DFT results

Calculations on a neutral Cd-on-Te antisite in PbCdTe2 in R-3m (28-atom cell) with DFT-PBEsol yield a density of states within about 0.4 eV of the Fermi energy of 0.250 states/eV per atom. With DFT-PBEsol, we obtain for Mo substituting for Ti in Ti6Ni16Ge7 in Fm-3m (1 in 6) a density of states within about 0.4 eV of the Fermi energy of 0.743 states/eV per atom. Calculations on the neutral point defect Sb_Sc in LaScSb in I4/mmm (30-atom host supercell) with DFT-PBEsol yield a density of states within about 0.4 eV of the Fermi energy of 1.174 states/eV per atom. With DFT-PBEsol, we obtain for the neutral point defect v_O (next to 1 Nb and 2 V) in VNbO4 in Imm2 (24-atom host supercell) a density of states within about 0.4 eV of the Fermi energy of 0.333 states/eV per atom, a spin polarization near the Fermi level of 60.13 %, a total spin moment per cell of 7.886 μB and a maximum local spin moment of 1.166 μB.